DFT results

- TaRu2Al [P4/mmm], Nb substituting for Ta, 1 in 8: r²SCAN DOS within ~0.4 eV of E$_F$ 0.229 states/eV per atom
- InN [F-43m], (110) surface, 5.3 Å film: GGA-PBEsol conduction band minimum below the vacuum level 4.60 eV [observed: InN (P63mc): electron affinity = 5.8 eV (approximate value)]
- ordered In$_{0.4}$Ga$_{0.4}$Al$_{0.2}$As [Cm], neutral Al on the Ga site (site 2 of 2), 30-atom cell, from the pure elements: MACE-MPA-0+D3(BJ) (machine-learned potential) E$_{form}$ -0.21 eV
- Ta$_3$Ge$_2$Si$_4$ [C2], neutral Ge on the Ta site (10-fold site), 27-atom cell: GGA-PBE mean outward NN displacement Δr around the defect 0.045 Å, maximum atomic displacement in the host lattice 0.170 Å
- CuGaAsCl [Cc], (010) surface, 3.9 Å film: PBE+D4 VBM depth below vacuum 5.52 eV
- MgZn$_5$O$_6$ [C2]: GGA-PBEsol bulk modulus 141 GPa
- ordered Hf$_{0.8}$Zr$_{0.2}$C [C2/m], (110) surface, 9.3 Å film: GGA-PBE vacuum work function 3.64 eV
- tetragonal rutile vanadium(IV) oxide, (100) surface, 9.2 Å film: PET-OMat-S (machine-learned potential) surface formation energy 1.02 J/m2
- ordered Ba$_{0.25}$Ca$_{0.75}$ZrO$_3$ [P$\bar{4}$2m]: rigid-ion Morse (force field) volume 13.7 Å3/atom
- InGaZnO$_4$ (indium gallium zinc oxide) [R3m], Li substitutional on Zn, 1 in 4: RPBE ΔE$_{sub}$ 1.12 eV
- zinc-blende ZnSe [F-43m]: GGA-PBE (remark: doubtful: it includes the strain energy of another functional's geometry) ΔH$_f$ -0.66 eV per atom [observed: formation enthalpy = -163.2 kJ/mol (zincblende, 300 K)]
- alpha-quartz SiO2 [P3221], (0001) surface, 12.7 Å film: HSE06@PBE VBM depth below vacuum 9.73 eV [observed: SiO2 (amorphous): ionisation energy = 9.4 eV]
- ordered Ga$_{0.5}$Al$_{0.5}$Sb$_{0.75}$As$_{0.25}$ [Pm]: r²SCAN m$_e$* 0.07 m_e
- AlInO3 [P63/mmc], (10-10) surface, 11.3 Å film: optB88-vdW calculated bandgap energy 1.33 eV
- Be2GaTi3 [P-3m1], neutral Be-on-Ti antisite (next to 6 Be, 2 Ga and 6 Ti), 36-atom cell: r²SCAN DOS within ~0.4 eV of E$_F$ 0.577 states/eV per atom
- ThSb2 [P4/nmm], (100) surface, 10.9 Å film: r2SCAN+rVV10 DOS within ~0.2 eV of E$_F$ 0.482 states/eV per atom
- Hf$_2$SnS$_6$ [C2/m], 2D sheet, 2 layers: r2SCAN+D3(BJ) cleavage energy 0.32 J/m2
- Au$_2$AgSn [Cmcm]: GGA-PBEsol DOS within ~0.2 eV of E$_F$ 0.297 states/eV per atom
- Ba$_4$Sn$_3$PbS$_8$ [P1]: PET-OMat-S (machine-learned potential) volume 31.3 Å3/atom
- FeB (iron monoboride), (001) thin film, about 7 Å thick, with Ga for the outermost B: PW91 magnetic moment 0.69 μB per atom
- InAlSb2 [R3m], Sn substituting for Sb (next to 3 Al and 1 In), 1 in 14: r²SCAN (remark: doubtful) ΔE$_{sub}$ 1.02 eV
- ordered CsBr$_{0.25}$Cl$_{0.75}$ [Im$\bar{3}$m]: GGA-PBEsol m$_e$* 0.32 m_e
- Ga [Cmce], Hg substituting for Ga, 1 in 32: GGA-PBE unit-cell edge length a 4.500 Å, b 7.882 Å, unit cell dimension c 4.686 Å, ⟨d⟩ from the doped site to its 7 NNs 2.819 Å, change in average atomic volume 1.045 %
- LaTi2BiO6 [Pmm2]: LDA highest spin magnetic moment among all atomic sites 0.000 Bohr magnetons